Computed values

* amorphous InGaZnO4 (a-InGaZnO4), O atom (bonded to 3 In and 1 Ga; 3.07 Å from the defect) at an O vacancy (charge 0; the missing O was bonded to 1 In, 2 Ga and 1 Zn; nearest metals Ga at 1.5 Å, Ga at 1.7 Å, Zn at 2.2 Å, In at 2.4 Å and Ga at 3.5 Å): LAK on r²SCAN geometries (remark: such values missed their lab check; a learned potential made the glass) ¹⁷O C_Q 2.48 MHz
* gas-phase reaction TaCl4(OiPr) → TaCl4 + OiPr: ωB97M(2)//PBE0-D3(BJ) (remark: not checked against measurements) BDE at 298 K 411.7 kJ mol⁻¹
* (101) face of alpha-cristobalite SiO2 carrying 4.9 hydroxyls per square nanometre as single silanols, Si atom (in C4H11NSi; bonded to N and 2 C, and to O of the surface) of the adsorbed product of the step O-SiMe2(NMe2)* + H → O-SiMe(NMe2)(CH2)* + H2 (earlier: SiMe2(NMe2)2 binds at O-H and loses NMe2 as HNMe2), coverage 0.61 per nm²: r²SCAN on r²SCAN+rVV10 geometries (remark: the product may have lower forms) ground-state QTAIM charge of Si 2.98 e, final-state Bader charge of Si, including the core-hole charge 2.59 e, extra electrons in the adsorbate's Bader volumes with the core hole relative to the ground state (overestimate of charge transfer) 0.21
* an isolated pair of neutral Re and Bi atoms, lowest electronic state found: scalar-relativistic r²SCAN highest occupied molecular orbital (HOMO) energy at r = 1 Å -5.23 eV, highest occupied molecular orbital (HOMO) energy at r = 1.1 Å -5.32 eV, highest occupied molecular orbital (HOMO) energy at r = 1.2 Å -5.26 eV, highest occupied molecular orbital (HOMO) energy at r = 1.3 Å -5.14 eV, highest occupied molecular orbital (HOMO) energy at r = 1.4 Å -4.81 eV, highest occupied molecular orbital (HOMO) energy at r = 1.5 Å -4.55 eV